{"compound": "platinum at the Σ13 (431)[-111] symmetric tilt boundary of body-centered cubic Mo", "system": "one impurity atom per 1.01 nm²", "method": "RPBE", "remark": "the same calculation in r2SCAN missed its lab check", "segregation energy from a substitutional site in bulk Mo (negative if bound) (most stable site) [eV]": -0.94}
{"compound": "Sc at the coincidence interface of Mo(110) with TiN(001)", "system": "one solute atom per 0.84 nm², matched at 12:10 surface cells, rotated by 26.2°, TiN strained by -1.9% and -4.1%", "method": "r²SCAN", "remark": "not checked against measurements; an idealized interface, with no sites tried inside the TiN", "segregation energy from a substitutional site in bulk Mo (negative if bound) (most stable site) [eV]": -0.80}